Simulation summary

1. Ge7Si2C3 [No. 8], neutral V_{Ge} (site 1 of 7), 36-atom host supercell, chemical potentials taken from the elemental phases: r2SCAN+SOC (remark: doubtful: it includes the strain energy of another functional's geometry) ΔEf 1.10 eV
2. Sc10In3Te3 [No. 189], Sn_{In}, 1 out of 6: DFT-r2SCAN substitution energy -0.58 eV
3. TaRh [No. 51], (100)-oriented surface, 13.6 Å thick film: WC electronic density of states near the Fermi level (within about 0.2 eV) 0.655 states/eV per atom
4. Sr2Pd3Ge [R-3m], neutral Sr vacancy, 24-atom cell, from the pure elements: optB88-vdW (remark: doubtful: it includes the strain energy of another functional's geometry) ΔEf 1.00 eV
5. MgIrO4 [No. 30]: GAM electronic density of states near the Fermi level (within about 0.4 eV) 0.692 states/eV per atom
6. Bi4Sb2Se3Te6 [No. 156], neutral Se_{Te} (site 3 of 6), 60-atom host supercell, chemical potentials taken from the elemental phases: rVV10 ΔEf -0.10 eV
7. Hf3ZrO [Pm-3m], S substituting for O, 1 in 8: DFT-r2SCAN lattice parameter a 4.547 angstrom, average bond length at the dopant site (6 nearest neighbors) 2.418 angstrom, relative change in volume per atom 2.579 %
8. Pt2AgS4 [No. 10]: rVV10 calculated largest gap near EF 0.226 eV, calculated HOMO-LUMO energy gap ΔEHL 0.226 eV